When Ga2Al4NSb5 in P3m1, trigonal is calculated with PET-OMAD-S (machine-learned potential), the atomic volume is 25.9 A^3/atom.